Calculated properties

DFT-r2SCAN gives Y$_{2}$Au$_{2}$In (space group #127) a unit cell dimension a of 7.906 Å and a unit-cell edge length c of 3.743 Å.

DFT-HSE06 gives Sr$_{6}$S$_{5}$Se (space group #12) a unit cell dimension a of 7.443 Å, a cell parameter along the b axis of 12.89 Å, a unit-cell edge length c of 7.443 Å, a theoretical density of 3.773 g/cm^3, an avg. NN distance r$_{NN}$ of 3.010 Å and a cell angle beta (conventional cell) of 109.5 degrees.

DFT-PBEsol gives substitutional P on the Bi site (site 2 of 2) in barium bismuth oxide (space group #2) (1 of 6 replaced) a unit cell dimension a of 6.050 Å, a cell parameter along the b axis of 6.054 Å, a unit-cell edge length c of 6.180 Å, an average distance from the dopant site to its 6 nearest neighbors of 1.877 Å and a ΔV$_{atom}$/V$_{atom}$ of -2.959 %.

DFT-r2SCAN gives substitutional Cd on the Sn site in D019 Ti$_{3}$Sn (1 of 6 replaced) a unit cell dimension a of 5.887 Å, a unit-cell edge length c of 4.755 Å, an average distance from the dopant site to its 12 nearest neighbors of 2.941 Å and a ΔV$_{atom}$/V$_{atom}$ of -0.080 %.